{"formula": "Ba₁₂Zr₉Mo₂O₃₆", "sg": "Cmmm", "xc": "r²SCAN", "cell volume per atom [Å3/atom]": 15}
{"formula": "CsRbMo3Tc3Sb3Se3", "sg": "P21/m", "xc": "r²SCAN+rVV10", "signed distance to the hull of all other phases (positive above) [meV atom⁻¹]": 46, "cohesive energy per atom [eV atom⁻¹]": 4.50}
{"formula": "olivine-type Ca₂SiSe₄", "xc": "HSEsol", "magnetic moment per atom [μB per atom]": 0.0}
{"formula": "Ca₂YMg₂Ge₂O₈(AsO₄)", "sg": "I4₁/acd", "xc": "r²SCAN+U, scaled to measurement", "E_em(Mn²⁺) from r²SCAN+U [eV]": 2.05}
{"formula": "Mn₅Fe₅Ga₂", "sg": "C2/m", "xc": "r²SCAN", "cell volume per atom [Å3/atom]": 13}
{"formula": "ordered W₀.₅Mo₀.₅S₂", "sg": "Amm2", "xc": "rev-vdW-DF2", "magnetic moment per atom [μB per atom]": 0.0}
{"formula": "Sr₅Sc₁₂TeSe₂₄", "sg": "P1", "xc": "HSEsol", "density [g/cm^3]": 4.45}
{"formula": "CdIn₁₀GeTe₁₃Se₅", "sg": "P1", "xc": "r²SCAN+rVV10", "density [g/cm^3]": 5.56, "signed distance to the hull of all other phases (positive above) [meV atom⁻¹]": 41, "cohesive energy per atom [eV atom⁻¹]": 3.03}